Computed values

When H migration by the interstitial mechanism in Ta5N6 (space group P63/mcm) (at the highest saddle for diffusion along [001], H next to 1 N) is calculated with r2SCAN meta-GGA (remark: the real crystal is probably full of vacancies, unlike this ideal one), the vibrational energy ħω of H in the fixed host (lower of two modes across the path) is 142 meV and the vibrational energy ħω of H in the fixed host (higher of two modes across the path) is 186 meV.
When the (Ti_Ga–Li_Ga) defect complex in beta-Ga₂O₃ (charge +1, spin 1, on the Ga site with 4 O at a mean 1.84 Å and the Ga site with 6 O at a mean 2.00 Å, about C1 symmetry, nucleus: Ga with 4 O at 1.82 to 1.89 Å, 1.89 Å from the atom with the most spin) is calculated with HSE06 hybrid DFT, the net spin on the atom (in its Voronoi cell) is -0.006 electrons, the net s spin on the atom (in its PAW sphere) is -0.005 electrons, the net p spin on the atom (in its PAW sphere) is -0.010 electrons and the net d spin on the atom (in its PAW sphere) is 0.005 electrons.
We ran r2SCAN + Landauer transport on Sn at the symmetric Σ5 (310)[001] tilt GB in W (bcc) (on W sites, solute coverage 3.15 atoms/nm²) (remark: this method missed its lab check on pure metals' clean boundaries; may not be converged) and found that its specific resistance added to the clean boundary's is 0.67 fΩ m², its specific resistance is 1.81 fΩ m², its mean electron reflection probability is 61.1 % and its Landauer conductance per area is 0.3382 ×10¹⁵ S/m².
When a parallel-plate capacitor of wurtzite-type AlN(0001) with both Pt(111) plates grounded (8 cation planes thick, fcc Pt strained to fit the film, abrupt single-domain model, with 1/3 H added for each outermost cation at its top interface) is calculated with r2SCAN+rVV10 (remark: not checked against measurements; an electrode reconstructed; such voltages were far off in lab checks, mostly with the wrong sign), the built-in voltage (top electron barrier minus bottom, at zero displacement field) is -0.13 V.